compound & symmetry & case & method & remark & result \\
\hline
Cl₆LaRb₃ & #148 & Se_Cl defect, 1 out of 18 & r²SCAN+D3(BJ) & - & total spin moment per cell 1 Bohr magnetons; largest local spin magnetic moment μ_spin 0.736 Bohr magnetons \\
La₂RhSn₄ & #38 & - & optB88-vdW & - & density of states N(E) averaged over approximately E_F ± 0.2 eV 0.528 states/eV per atom \\
C₄MoSiW₂ & #156 & - & r²SCAN & - & volume 12.1 Å^3/atom \\
CaScPt2Ga2 & P-3m1 & - & GGA-PBEsol & - & elastic stiffness c33 75.34 GPa; elastic stiffness c44 27.17 GPa; polycrystalline Poisson's ratio ν (Hill average) 0.326; longitudinal wave speed c_L in a polycrystal 3.783 km s⁻¹; polycrystalline transverse sound velocity 1.922 km s⁻¹; elastic-constant Debye temperature T_D 241.0 K \\
Mg2Cd4S4TeSe & Cm & - & r²SCAN & - & volume 26.6 Å^3/atom \\
Al₃Co₂Ni & #156 & - & r²SCAN & doubtful & elastic stiffness c44 54.57 GPa; polycrystalline Poisson's ratio ν (Hill average) 0.372; longitudinal wave speed c_L in a polycrystal 5.796 km s⁻¹; polycrystalline transverse sound velocity 2.616 km s⁻¹; elastic-constant Debye temperature T_D 378.4 K \\
B₂Nb₃ & #127 & Cu_Nb defect (12-fold site), 1 out of 18 & LDA & - & density of states N(E) averaged over approximately E_F ± 0.4 eV 0.356 states/eV per atom \\
Au3Ag3Al2 & P-62m & (10-10) surface, 12.5 Å film & GGA-PBEsol & - & work function Φ 4.68 eV \\
CoPdNi4 & C2/m & - & HSE & - & density of states N(E) averaged over approximately E_F ± 0.4 eV 0.222 states/eV per atom; spin polarisation in the vicinity of the Fermi level -9.39 %; largest local spin magnetic moment μ_spin 2.114 Bohr magnetons \\
ordered Ta₀.₂₅Nb₀.₇₅Ir₂ & #1 & - & OFR2 & doubtful: it includes the strain energy of another functional's geometry & E_mix (ref. TaIr₂ and NbIr₂, both C2/m) 0.119 meV per atom \\
AuSrZn₃ & #107 & - & PET-OMat-S (machine-learned potential) & - & elastic stiffness c44 20.52 GPa; polycrystalline Poisson's ratio ν (Hill average) 0.362; longitudinal wave speed c_L in a polycrystal 3.213 km s⁻¹; polycrystalline transverse sound velocity 1.492 km s⁻¹; elastic-constant Debye temperature T_D 180.1 K \\
Pd₂Pt₃ & - & (110)-oriented film, ~8 Å thick ({100} of the parent cubic lattice), outermost Pd replaced by Cu & HISS & - & work function Φ 5.31 eV \\
HfS₉SeSn₄ & #8 & ultrathin sheet, 2 layers thick & HSEsol & - & electron effective mass 0.76 m_e \\
Al₆NiRu₃ & #38 & v_Al[0] defect (site 2 of 6), 30 atoms per supercell & WC & doubtful: the average over energy may be far from the value at the Fermi level itself, and can even change the other way & density of states N(E) averaged over approximately E_F ± 0.4 eV 0.382 states/eV per atom \\
inverse perovskite InNTi₃ & - & Zr_Ti defect, 16.7% Zr doping & r²SCAN & doubtful: the cells may differ in a second way, such as a distortion that only some of them made, so their differences needn't come from the stated change & doped-site bond distance d_avg, averaged over the 2 nearest neighbours 2.313 Å \\
Cu₂HfS₄Tl₂ & #12 & (010) facet, 3.7 Å thick & r²SCAN & - & computed minimum vertical band gap 1.069 eV \\